{"compound": "ordered Cd₀.₂Hg₀.₄Zn₀.₄S", "space_group": "Imm2, no. 44", "method": "r2SCAN0", "theoretical Eg (direct) [eV]": 2.327}
{"compound": "ordered Sn₀.₅Si₀.₅HfO₄", "space_group": "P2/m, no. 10", "method": "HSE06 hybrid DFT", "theoretical Eg (direct) [eV]": 4.053}
{"compound": "Ag2Al2SSe3", "space_group": "C2", "system": "+2.4% uniaxial strain along [100]", "method": "r2SCAN meta-GGA", "theoretical Eg (direct) [eV]": 1.919}
{"compound": "CsScCdBr₆", "space_group": "P312, no. 149", "method": "GW (G₀W₀@r2SCAN)", "theoretical Eg (direct) [eV]": 5.750}
{"compound": "CdSiAsP", "space_group": "I2₁2₁2₁, no. 24", "method": "HSE06 hybrid DFT", "theoretical Eg (direct) [eV]": 1.879}
{"compound": "half-Heusler TiPtGe", "system": "at p = 3 GPa", "method": "GW (G₀W₀@HSE06)", "theoretical Eg (direct) [eV]": 2.423}
{"compound": "1T-HfS₂", "system": "uniaxial strain ε = +0.75% along [112̄0]", "method": "DFT-LDA", "theoretical Eg (direct) [eV]": 1.748}
{"compound": "MgMoN₂", "space_group": "P6₃/mmc, no. 194", "system": "at p = 3 GPa", "method": "HSE06 hybrid DFT", "theoretical Eg (direct) [eV]": 2.396}
{"compound": "Pb3GeSe4", "space_group": "P4/mmm", "system": "on the lattice of Pb3SnSe4", "method": "HSE06 hybrid DFT", "theoretical Eg (direct) [eV]": 0.692}
{"compound": "MgAs₄O₈", "space_group": "P1̄, no. 2", "method": "r2SCAN+D3(BJ)-ATM", "theoretical Eg (direct) [eV]": 2.075}
{"compound": "As₂SSe₂", "space_group": "R3̄m, no. 166", "method": "M06-SX", "theoretical Eg (direct) [eV]": 1.144}
{"compound": "Ag₃AlGa₂O₆", "space_group": "C2/m, no. 12", "system": "+2% uniaxial deformation along [001], cell otherwise fixed", "method": "GW (G₀W₀@PBEsol)", "theoretical Eg (direct) [eV]": 2.070}